First-principles data

Task: estimate the r²SCAN+U result for monoclinic gadolinium molybdate.
Answer: formation energy of a surface O vacancy 3.69 eV

Q: What does r²SCAN, against HSE06's band edges give for interstitial Fe in AlTaO4 (aluminum tantalate) (space group C2/m, monoclinic)?
A: The depth of the donor charge transition level from the CBM is 0.95 eV and the energy separation between the deepest defect level and the nearest band edge is 2.11 eV.

Q: What does r²SCAN+rVV10 give for the (1 2 1) surface of Tl3NaSe4 (space group P2/c, monoclinic)?
A: The surface energy per unit area is 0.33 J m-2.

Q: What does r²SCAN+U give for V2HfO6 (space group Pbcn, orthorhombic)?
A: The site magnetic moment (max.) is 0.78 Bohr magnetons, the saturation magnetization is 0.25 T and the FM stabilisation energy against the most favourable competing order is 1 meV per magnetic atom.

Task: estimate the r²SCANh result for CuAg2PS4 (space group I-4, tetragonal).
Answer: cell volume per atom 20.0 Å3/atom

Q: What does r²SCAN+rVV10 give for TaTl3Se2S2 (space group Fmm2, orthorhombic)?
A: The ΔHf is -0.74 eV atom⁻¹.

Q: What does r²SCAN give for an isolated Cu solute atom in Ag4Lu (space group I4/m, tetragonal)?
A: The copper heat of solution is 0.31 eV, the enthalpy of solution of Cu at saturation is 0.44 eV, the relaxation volume of the Cu solute is -5.1 Å3 and the enthalpy of solution at saturation relative to that from the pure element is 0.13 eV.

Q: What does r²SCAN give for hexagonal tungsten mononitride (space group P-6m2, hexagonal)?
A: The magnetic moment is 0.00 μB per atom.